Within DFT-r2SCAN, the fcc La (001) surface (15.4 Å slab) is found to have a surface energy of 0.7 J/m2. ordered Mg$_{0.2}$Cd$_{0.8}$O (#8) was studied in SevenNet-0 (machine-learned potential), where its G$_{H}$ equals 22.93 GPa, its polycrystalline Young's modulus (Hill) equals 63.67 GPa, its maximum zone-centre phonon frequency ω$_{max}$ of the modelled cell equals 479.9 cm⁻¹, its Poisson's ratio ν$_{H}$ in the Hill approximation equals 0.388, its isotropic aggregate V$_{P}$ equals 4.668 km s⁻¹ and its v$_{t}$ (polycrystal) equals 1.997 km s⁻¹. ClY (#166) was studied in DFT (LDA), where its formation energy from the elements equals -1.7 eV/atom. InGaO3 (R-3) was studied in DFT-r2SCAN, where its calculated largest gap near E$_{F}$ equals 2.432 eV and its calculated electronic gap between occupied and empty levels equals 2.432 eV. As measured, InGaO3 (β-Ga2O3 type, C2/m) has a band gap of 3.3 eV (approximate). Within SevenNet-l3i5 (machine-learned potential), Gd$_{4}$LuO$_{12}$Sc$_{3}$ (#2) is found to have a formation energy from the elements of -3.5 eV/atom. HfMgO$_{5}$Ti (#12) was studied in SevenNet-l3i5+D3(BJ) (machine-learned potential), where its formation energy from the elements equals -3.2 eV/atom. Within DFT-PBEsol, the B1 CTa (001) surface (4.4 Å slab) is found to have a calculated VBM–CBM gap of 0.0 eV. the GaZr$_{2}$ (101) surface (#140) (10.5 Å slab) was studied in DFT (LDA), where its average DOS within approximately ±0.2 eV of the Fermi level equals 1.015 states/eV per atom. An isolated sheet of MoSeTe (#186) (3-layer stack) was studied in PET-OMat-S+D3(BJ) (machine-learned potential), where its cleavage energy equals 0.6 J/m2. A neutral interstitial B atom (B$_{\mathrm{i}}$) in OTi$_{3}$ (#163) (48-atom cell, Ti-rich growth conditions) was studied in DFT-r2SCAN, where its E$_{f}$ equals -0.7 eV. The (11-20) surface of wurtzite MgO (P63mc) (9.9 Å film) was studied in DFT-r2SCAN, where its EA equals 2.2 eV. Experiment gives MgO (Fm-3m) an electron affinity of 1.2 eV. Within DFT-PBEsol, Si is found to have a maximum zone-centre phonon frequency ω$_{max}$ of the modelled cell of 508.9 cm⁻¹. An isolated sheet of As$_{2}$S$_{3}$ (#14) (2-layer stack) was studied in PBE+D3, where its EA equals 3.7 eV. An Al dopant on a Si site (Al$_{\mathrm{Si}}$) in zinc-blende Si$_{0.5}$Ge$_{0.5}$ (1 of 16 replaced) was studied in DFT-PBEsol, where its substitution energy equals 0.3 eV. Within DFT (LDA), PbTl$_{3}$ (#194) is found to have an average DOS within approximately ±0.2 eV of the Fermi level of 0.491 states/eV per atom. Si substituting for Ga (site 3 of 4) in Ga6As5Sb (R3) (1 in 12) was studied in DFT-PBEsol, where its substitution energy equals 1.4 eV.